Computed values

Compound; Symmetry; Functional; Remark; Magnetic moment per atom [Bohr magnetons per atom]
hexagonal Co3Mn3LiP4; P-6m2, No. 187; LDA; the magnetic order is undecided; 0.1
BiCu2F7; C2/c; r²SCAN; -; 0.0
hexagonal Al3Au2AgLu3; P-62m, No. 189; r²SCAN; -; 0.0
PuNi3-type Ir3Y; -; PBE; -; 0.0